First-principles data

Cu (Fm-3m), Ta-Cl pair (Ta on Cu's site and Cl on Cu's site), 108-site supercell, 4.58 Å apart, on lattice sites 4.37 Å apart, sharing 2 host neighbours
functional: RPBE on rescaled r2SCAN geometries
remark: the same calculation in r2SCAN missed its lab check on indium's pairs in Cu and Ag; the interaction reaches far, so further shells and periodic images may matter
E$_{b}$ (positive if bound): 0.088 eV